Crystal & System & Method & Remark & ΔE_rxn of O vacancy filling (½F₂ reference, charge 0 → +1, EF = EC, negative when favored) [eV] & ΔE_rxn of O vacancy filling (½F₂ reference, charge +2 → +1, EF = EC, negative when favored) [eV] \\
\hline
F on O's site in amorphous InGaZnO4 of low density (5.53 g/cm³) & at an O site originally bonded to Zn at 1.98 Å, In at 2.15 Å, In at 2.40 Å, In at 2.40 Å & HSE06 (relaxed in HSE06) & a learned potential made the glass; not checked against measurements; one site in one model & -4.02 & -3.98 \\